Q: What does r²SCAN with semicore states give for a Ga atom (bonded to 4 O at 1.83 to 1.87 Å) (the higher in coupling of 2 such) in low-density a-InGaZnO4 model with ρ = 4.75 g·cm⁻³ (quenched structure 5, no defects) (remark: such values missed their lab check; a learned potential made the glass)?
A: The ⁷¹Ga NMR quadrupolar coupling parameter C_Q is 8.4 MHz.